Calculated properties

the reaction Ru(EtCp)(dmpd)* → Ru(CH3C(CH2)CHC(CH2)CH2)(EtCp)* + H* on Ru(10-15) precovered with 5.9 CO per nm², 1.69 nm² cell, dmpd: 2,4-dimethylpentadienyl by harmonic transition-state theory on RPBE//rev-vdW-DF2 (remark: any barrier to entering the layer is left out; may be too fast, as any rise to the separated fragments isn't counted) => log10(sr) at 300 °C, with sr the reactive sticking coefficient without blocking by the layer -13.7